Crystal, Symmetry, Functional, Transverse wave speed cT in a polycrystalline solid [km/s], θD from the mean sound velocity [K]
La2HfN, "Immm, #71", DFT (PBEsol), 1.812, 206.8
SnGe5S2Te4, "Cm, #8", DFT (PBEsol), 2.191, 247.7